First-principles data

compound & space group & case & functional & remark & result \\
\hline
surface reaction SiI$_3$CH$_2$CHCH$_2$* → SiI$_2$CH$_2$CHCH$_2$* + I* on the Si-terminated IrSi(011) surface (axes b < a < c) & - & - & harmonic transition-state theory on RPBE//rev-vdW-DF2 & - & common logarithm of the rate constant of the back reaction in s⁻¹ per site, at 300 °C and unit coverages -7.8; log₁₀ of the surface reaction probability per collision from the gas phase at 300 °C -13.8 \\
amorphous Si3N4 with 4.3 NH2 and 4.3 NH per nm² & - & bis(ethylcyclopentadienyl)ruthenium adsorbed on a full inhibitor layer of methanesulfonic acid (bound by MeSO3H + NH2* → CH3SO3* + NH3; 3.4 per nm²), less one molecule per cell,, 1.16 nm² cell & transition-state theory on r2SCAN+rVV10 & not checked against measurements; one patch of a glass that a learned potential made; the slab has a lower form; with estimated vibrations & molecular desorption activation energy from the local Arrhenius slope at 250 °C 0.77 eV; log10 of the pre-exponential factor for molecular desorption in s⁻¹ at 250 °C 18.2; log10(k$_{des}$/s⁻¹) for molecular desorption at 150 °C 9.0; log10(k$_{des}$/s⁻¹) for molecular desorption at 250 °C 10.8; log10(k$_{des}$/s⁻¹) for molecular desorption at 350 °C 12.0 \\
Si(001) 2×1 surface, H-terminated away from the reaction site, with one Sn atom in the nearest top-layer site of the same kind not bonded to the reaction site & - & reaction Si2H6(g) → SiH3* + SiH3* (dissociative adsorption) at the two atoms of one dimer (bare Si and bare Si), 2.36 nm² cell & r2SCAN+rVV10 & - & d_Si–Si in the final state (FS), shorter of two bonds formed 2.34 Å; larger of the two new Si–Si bond distances in the product structure 2.34 Å \\
the Σ53 (6-41)[11-2] symmetric tilt grain boundary in rock-salt TiN & - & - & r²SCAN & not checked against measurements & work of separation into two free surfaces 3.05 J m-2 \\
Y$_5$Al$_3$C$_4$ & P4/mbm, no. 127 & r2SCAN structure & r2SCAN + spin-orbit coupling & - & Sharvin conductance per unit area through the (001) plane 0.275 ×10¹⁵ S/m²; Sharvin conductance per unit area through the (100) plane 0.190 ×10¹⁵ S/m²; Sharvin conductance per unit area through the (110) plane 0.201 ×10¹⁵ S/m²; Sharvin conductance per unit area through the (101) plane 0.271 ×10¹⁵ S/m²; Sharvin conductance per unit area through the (111) plane 0.267 ×10¹⁵ S/m² \\
bare Si(001)-(2×1) surface, biaxial strain −3.0% & - & reaction SiH2Cl2(g) → SiHCl2* + H* (dissociative adsorption) at the two atoms of one dimer (bare Si and bare Si), 2.22 nm² cell & transition-state theory on HSE06-D3(BJ)//r2SCAN+rVV10 & r2SCAN+rVV10 missed its lab check on barriers & log10 of the number of barrier crossings per second per free site from the gas at 1 Torr, 400 °C 3.3; log10 of the number of barrier crossings per second per free site from the gas at 1 Torr, 600 °C 2.9; log10 of the number of barrier crossings per second per free site from the gas at 1 Torr, 800 °C 2.7; log10 of the number of barrier crossings per second per free site from the gas at 1 Torr, 1000 °C 2.5; log10[k(400 °C)/s⁻¹], starting from the adsorbed state 9.6; log10[k(600 °C)/s⁻¹], starting from the adsorbed state 10.1 \\
a-InGaZnO$_4$ & - & Ga atom (bonded to 4 O; 3.41 Å from the defect) at an O vacancy holding two H (charge 0; as two H on metals; the missing O was bonded to 2 Ga and 1 Zn; nearest metals Ga at 1.7 Å, Ga at 1.9 Å, Zn at 2.0 Å, Zn at 3.8 Å and In at 3.9 Å) & r²SCAN & such values missed their lab check; a learned potential made the glass & ⁷¹Ga quadrupole coupling C_Q (eQV_zz/h) 12.5 MHz; electric-field-gradient (EFG) asymmetry η 0.21 \\
interstitial O in amorphous In-Zn oxide (In:Zn = 1:1) & - & at a site where it rests at charge 0 as a peroxide ion, with O bonded to Zn at 2.02 Å, In at 2.24 Å, and O bonded to In at 2.19 Å, In at 2.32 Å & HSE06 & a learned potential made the glass; not checked against measurements, and a related check on crystals missed; one site in one model; includes a lasting rearrangement of the glass & (2−/0) level relative to the valence band maximum 1.51 eV \\
4H-SiC & P63mc & Ga on Si's site, 4H polytype, charge 0, spin 1/2, on the hexagonal site of Si, about C1 symmetry, nucleus: Si with 4 C at 1.87 to 1.91 Å, 1.87 Å from the atom with the most spin & r2SCAN on HSE06 geometries & - & net spin within the atom's Voronoi cell 0.005 electrons \\
freestanding (101)-oriented ZrO$_2$ thin film 8 cation layers thick, cut from the ferroelectric orthorhombic Pca2_1 phase & - & polar axis c, bare & r2SCAN+rVV10 & not checked against measurements; it may have no barrier to the lower form; only metastable & ⟨q$_{Bader}$⟩ of cations in cation layer 7 (numbered from the surface that P points to) 2.66 e; ⟨q$_{Bader}$⟩ of cations in cation layer 8 (numbered from the surface that P points to) 2.60 e \\
a-Al$_2$O$_3$ with a surface OH coverage of 7.2 per nm² & - & reaction AlMe2(OiPr) → AlC5H13O(H)* (in which the surface's O-H bond parts, with what it took from the surface in brackets; AlMe2(OiPr) = isopropoxodimethylaluminium), 1.11 nm² cell, gas at 10 Pa & transition-state theory on r2SCAN+rVV10 & this method missed its lab check on sticking probabilities; includes a surface proton's move; no saddle was found; one patch of a glass that a learned potential made; the product can fall back, so it assumes a further step that takes 1 s; the slab has a lower form & log10 of the net rate per site in s⁻¹ at 150 °C, ignoring competing reactions -0.1; log10 of the net rate per site in s⁻¹ at 250 °C, ignoring competing reactions 0.0; log10 of the net rate per site in s⁻¹ at 350 °C, ignoring competing reactions 0.1; log10 of the net rate per site in s⁻¹ at 450 °C, ignoring competing reactions 0.1 \\
gaseous SnH3(CF3) & - & name: trihydrido(trifluoromethyl)tin & binary-encounter-Bethe (BEB) theory on Hartree-Fock orbitals with an ωB97M-V threshold & not checked against measurements & total electron-impact ionization cross section at the peak 8.60 Å²; electron energy at which the ionization cross section peaks 90 eV \\
RuAl & Pm$\bar{3}$m, no. 221 & freestanding 1.48 nm (110) film, 7 atomic layers, 300 K, current along [1-10] & PBEsol on rescaled r2SCAN geometries & not checked against measurements; functionals differ widely on its moments & width-normalized ballistic conductance at ΔE$_F$ = -0.2 eV 19.2 G₀/nm; width-normalized ballistic conductance at ΔE$_F$ = -0.1 eV 18.0 G₀/nm; width-normalized ballistic conductance at ΔE$_F$ = +0.1 eV 15.9 G₀/nm; width-normalized ballistic conductance at ΔE$_F$ = +0.2 eV 14.3 G₀/nm \\
hydroxylated (111) face of MgO with chlorine in place of 13.1 of the original 13.1 bridge-bonded OH groups per square nanometer & - & 0.92 nm² cell & rev-vdW-DF2//r2SCAN+rVV10 & a rebuilt layer, which a real surface needn't reach & shift of the vacuum level from the unmodified surface, relative to the potential deep in the slab 3.71 eV \\
I-doped ferromagnetic Co(0001) (one Co site substituted, 4.0 Å below the surface) & - & - & r2SCAN+rVV10 on rescaled rev-vdW-DF2 geometries & the same calculation in rev-vdW-DF2 missed its lab check on pure metals & ΔE$_{sub}$ for μ(I) = E(HI gas) − ½ E(H$_2$ gas) and μ(Co) = E(FM solid Co) 3.28 eV \\
a-SiO$_2$, 1.4 free OH per square nanometre & - & ligand transfer O* + SF4 → O-SF3* + F*, which hands F to a top Si atom (originally bonded to 4 O), 1.45 nm² cell & ωB97M-V//r2SCAN+rVV10 & not checked against measurements; one patch of a glass that a learned potential made; the site is in a strained three-membered ring; the surface is metastable, as it has a lower form & activation barrier relative to the adsorbed state 0.52 eV; transition-state energy relative to the separated reactants 0.04 eV; highest overall barrier between any state and a later state on the energy profile 0.56 eV \\
gaseous Ga(vinyl)3 & - & name: trivinylgallium & binary-encounter-Bethe (BEB) theory on Hartree-Fock orbitals with an ωB97M-V threshold & not checked against measurements & total EI cross section (10 eV) 0.0874 Å²; total EI cross section (12 eV) 1.17 Å²; total EI cross section (15 eV) 3.15 Å²; total EI cross section (20 eV) 6.80 Å²; total EI cross section (30 eV) 12.2 Å²; total EI cross section (50 eV) 16.6 Å² \\
Rh & Fm-3m & free-standing 1.71 nm thick (100) film, 9 atomic layers, 300 K, current along [001] & PBEsol + non-self-consistent spin-orbit coupling on rescaled r2SCAN geometries & not checked against measurements & ballistic conductance normalised to width 38.7 G₀/nm; Sharvin conductance per unit area 1.76 ×10¹⁵ S/m²; specific ballistic conductance (G/A) divided by its bulk value 0.753; conductivity normalised by its bulk value at the same constant τ 0.554 \\
clean W(110) & - & C atom (in CO; bonded to O, and to 2 W of the surface) of reacted CoCp(CO)2 (split into C6H5CoO (on W) and CO (on W)), coverage 0.88 per nm² & r2SCAN ΔSCF on r2SCAN+rVV10 geometries & not checked against measurements; other products may be lower & ΔBE(C 1s) vs. C bonded to O and Co in CpCo(CO)2(g), adsorbate-free work function added -2.74 eV; initial-state part of the C 1s shift (relative to C bonded to O and Co in gaseous CoCp(CO)2, after adding the adsorbate-free surface's work function) 0.44 eV; final-state (screening) part of the C 1s shift (relative to C bonded to O and Co in gaseous CoCp(CO)2, after adding the adsorbate-free surface's work function) -3.18 eV \\
hydroxylated (001)-oriented monoclinic HfO$_2$ surface with 7.6 × 10¹⁴ bridging OH/cm² & - & band of the bend of OH bonded to two Hf (the 3rd highest in wavenumber of 3 such; 2 modes per cell) at the reacting site before the step O-H* + SiMe3(NMe2) → O-SiMe3* + HNMe2, 1.1 nm² cell & r2SCAN+rVV10 & not checked against measurements; less sure, as it couples to atoms that were held & IR intensity per cell with the field normal to the surface 45 km/mol \\
Cr + W system (two neutral atoms in free space) & - & lowest electronic state found, relative to the separate atoms & scalar-relativistic LDA & not checked against measurements; lacks spin-orbit coupling, which matters here & E$_{int}$ at R = 1.6 Å -3.195 eV; E$_{int}$ at R = 1.8 Å -4.819 eV; E$_{int}$ at R = 2 Å -4.343 eV \\
BCl3 adsorbed on Si0.5Ge0.5(100), with OH on each dimer's Si and H on its Ge, on alternate sides of the row & - & coverage 0.82 per nm², intact & r2SCAN+rVV10 & not checked against measurements; one random arrangement of the alloy & adsorption energy E$_{ads}$ (negative = exothermic) -0.89 eV \\
perovskite NaTaO3 & - & (001) film at -3% biaxial strain, space group Pna21, pseudocubic axes a ≤ b & r2SCAN+rVV10 & not checked against measurements & a-axis lattice constant 3.751 Å; lattice parameter b 3.751 Å; c-axis lattice constant 3.935 Å; V/Z 55.38 Å³; ⟨B–X–B⟩ angle (B = octahedral cation, X = bridging anion) 152.0 degrees \\
diamond-cubic Ge & Fd-3m & Pb on Ge's site, neutral, 1e20 defects/cm³, 300 K, relaxation-time approximation & r2SCAN + T-matrix and Boltzmann transport & this method missed its lab check & phonon frequency f_50 at 50% of the accumulated κ$_{ph}$ 1.1 THz; phonon mean free path ℓ at which the normalised accumulated κ is 50% 470 nm \\